Calculated properties

| compound | symmetry | method | result |
|---|---|---|---|
| PdCu$_5$Al$_2$ | Pbam, #55 | r2SCAN | mean Pd Bader volume 19.0 Å^3; mean Cu Bader volume 13.3 Å^3; mean Al Bader volume 7.2 Å^3 |
| cobalt orthoborate (Co$_3$(BO$_3$)$_2$) | P2$_1$2$_1$2, #18 | r2SCAN+U | mean Co Bader volume 9.5 Å^3; mean B Bader volume 1.4 Å^3; mean O Bader volume 12.3 Å^3 |
| RbP15 | P-1 | r2SCAN+rVV10 | mean Rb Bader volume 28.3 Å^3; mean P Bader volume 23.2 Å^3 |
| Y$_2$RhIr$_3$P$_4$ | P$\bar{4}$m2, #115 | r2SCAN | mean Y Bader volume 14.2 Å^3; mean Rh Bader volume 16.9 Å^3; mean Ir Bader volume 19.1 Å^3; mean P Bader volume 14.5 Å^3 |
| TlHgCl3 | Pnma | r2SCAN+rVV10 | mean Tl Bader volume 29.3 Å^3; mean Hg Bader volume 20.4 Å^3; mean Cl Bader volume 28.1 Å^3 |
| GaTiSnCl6 | C2 | r2SCAN+U+rVV10 | mean Ga Bader volume 25.1 Å^3; mean Ti Bader volume 9.7 Å^3; mean Sn Bader volume 23.6 Å^3; mean Cl Bader volume 30.7 Å^3 |
| Ir2CuGa2 | P4/mbm | r2SCAN | mean Ir Bader volume 18.9 Å^3; mean Cu Bader volume 13.1 Å^3; mean Ga Bader volume 10.9 Å^3 |
| Sc$_6$GeP$_2$Se$_3$ | C2/m, #12 | r2SCAN | mean Sc Bader volume 11.1 Å^3; mean Ge Bader volume 29.5 Å^3; mean P Bader volume 27.9 Å^3; mean Se Bader volume 29.4 Å^3 |
| CaAuCd | Pnma, #62 | r2SCAN | mean Ca Bader volume 14.5 Å^3; mean Au Bader volume 32.1 Å^3; mean Cd Bader volume 24.0 Å^3 |
| strontium peroxide (SrO$_2$) | I4/mmm, #139 | r2SCAN | mean Sr Bader volume 15.6 Å^3; mean O Bader volume 13.1 Å^3 |
| La$_2$ScP$_3$ | P$\bar{3}$m1, #164 | r2SCAN | mean La Bader volume 21.8 Å^3; mean Sc Bader volume 11.6 Å^3; mean P Bader volume 31.1 Å^3 |
| HfCuIn$_2$ | P4/mmm, #123 | r2SCAN | mean Hf Bader volume 16.1 Å^3; mean Cu Bader volume 16.9 Å^3; mean In Bader volume 21.6 Å^3 |
| Ni$_3$Zn$_2$Sn$_2$ | R3m, #160 | r2SCAN | mean Ni Bader volume 13.2 Å^3; mean Zn Bader volume 13.1 Å^3; mean Sn Bader volume 19.0 Å^3 |
| Ba$_2$PtP$_3$ | P2$_1$/c, #14 | r2SCAN+rVV10 | mean Ba Bader volume 26.1 Å^3; mean Pt Bader volume 25.8 Å^3; mean P Bader volume 23.8 Å^3 |
| Er$_{11}$In$_6$Si$_4$ | I4/mmm, #139 | r2SCAN | mean Er Bader volume 18.0 Å^3; mean In Bader volume 31.4 Å^3; mean Si Bader volume 31.7 Å^3 |
| SrPdIn$_6$ | P4/mmm, #123 | r2SCAN | mean Sr Bader volume 22.2 Å^3; mean Pd Bader volume 22.5 Å^3; mean In Bader volume 27.2 Å^3 |
| C30H30CoN4O10 | P-1 | r2SCAN+rVV10 | mean N Bader volume 9.4 Å^3; mean H Bader volume 6.1 Å^3; mean Co Bader volume 9.4 Å^3; mean C Bader volume 10.0 Å^3; mean O Bader volume 14.8 Å^3 |
| Rb$_3$HgGe$_2$Br$_9$ | P$\bar{3}$m1, #164 | r2SCAN+rVV10 | mean Rb Bader volume 31.7 Å^3; mean Hg Bader volume 20.6 Å^3; mean Ge Bader volume 16.2 Å^3; mean Br Bader volume 38.3 Å^3 |
| MgTiTeO$_6$ | P$\bar{3}$1c, #163 | r2SCAN | mean Mg Bader volume 5.2 Å^3; mean Ti Bader volume 6.8 Å^3; mean Te Bader volume 8.3 Å^3; mean O Bader volume 13.4 Å^3 |
| Ac$_3$Ni$_2$MnO$_9$ | P$\bar{3}$m1, #164 | r2SCAN+U | mean Ni Bader volume 7.5 Å^3; mean Mn Bader volume 6.5 Å^3; mean Ac Bader volume 19.5 Å^3; mean O Bader volume 11.2 Å^3 |
| C$_{20}$H$_{30}$N$_2$O$_6$P$_2$ | P$\bar{1}$, #2 | r2SCAN+rVV10 | mean C Bader volume 9.7 Å^3; mean H Bader volume 6.4 Å^3; mean P Bader volume 3.6 Å^3; mean O Bader volume 16.0 Å^3; mean N Bader volume 16.2 Å^3 |
| BaPdIn4 | Cmcm | r2SCAN | mean Ba Bader volume 26.9 Å^3; mean Pd Bader volume 23.0 Å^3; mean In Bader volume 26.6 Å^3 |
| C18H24MgN2O10 | P-1 | r2SCAN+rVV10 | mean N Bader volume 13.8 Å^3; mean H Bader volume 4.5 Å^3; mean Mg Bader volume 4.6 Å^3; mean C Bader volume 9.5 Å^3; mean O Bader volume 17.0 Å^3 |
| K$_3$CrS$_4$ | Fmm2, #42 | r2SCAN+rVV10 | mean K Bader volume 21.6 Å^3; mean Cr Bader volume 10.1 Å^3; mean S Bader volume 34.9 Å^3 |
| CuMnTeSe | R3m, #160 | r2SCAN+rVV10 | mean Cu Bader volume 15.8 Å^3; mean Mn Bader volume 15.2 Å^3; mean Te Bader volume 35.5 Å^3; mean Se Bader volume 31.7 Å^3 |
| TlAgHgF$_6$ | P4$_2$nm, #102 | r2SCAN | mean Tl Bader volume 15.6 Å^3; mean Ag Bader volume 20.0 Å^3; mean Hg Bader volume 19.1 Å^3; mean F Bader volume 15.8 Å^3 |
| AlTeBr | C2/m, #12 | r2SCAN+rVV10 | mean Al Bader volume 7.2 Å^3; mean Te Bader volume 50.3 Å^3; mean Br Bader volume 41.8 Å^3 |
| Sr$_5$Ta$_5$O$_{17}$ | Pnnm, #58 | r2SCAN | mean Sr Bader volume 16.6 Å^3; mean Ta Bader volume 9.3 Å^3; mean O Bader volume 14.3 Å^3 |
| Ca$_5$ScMg$_6$ | Immm, #71 | r2SCAN | mean Ca Bader volume 18.1 Å^3; mean Sc Bader volume 23.4 Å^3; mean Mg Bader volume 40.6 Å^3 |
| calcium metagermanate (CaGeO$_3$) | C2/c, #15 | r2SCAN | mean Ca Bader volume 11.8 Å^3; mean Ge Bader volume 8.1 Å^3; mean O Bader volume 15.7 Å^3 |
| strontium zinc niobate (Sr$_3$ZnNb$_2$O$_9$) | P$\bar{3}$m1, #164 | r2SCAN | mean Sr Bader volume 16.5 Å^3; mean Zn Bader volume 8.1 Å^3; mean Nb Bader volume 8.6 Å^3; mean O Bader volume 13.3 Å^3 |
| C$_{20}$H$_{44}$N$_4$NiO$_4$P$_2$S$_4$ | P$\bar{1}$, #2 | r2SCAN+rVV10 | mean N Bader volume 13.4 Å^3; mean H Bader volume 7.0 Å^3; mean Ni Bader volume 13.8 Å^3; mean C Bader volume 8.7 Å^3; mean P Bader volume 4.6 Å^3; mean O Bader volume 13.9 Å^3 |